Compound & System & Functional & Bond length d(Mo-O) [Å] & Smallest bond length d(Mo–Mo) [Å] & Maximum Mo–Mo bond length [Å] & Mo–C(ads) bond length [Å] \\
\hline
Mo(110)-(2×1) with 0.5 ML of O in threefold hollow sites & surface Mo atom (bonded to O and 10 Mo, and to C of the adsorbate; 1.1 Å below the adsorbate-free surface's top heavy atom) beside intact adsorbed MeCHO, coverage 0.89 × 10¹⁴ cm⁻² & r2SCAN+rVV10 & 2.05 & 2.59 & 3.25 & 2.69 \\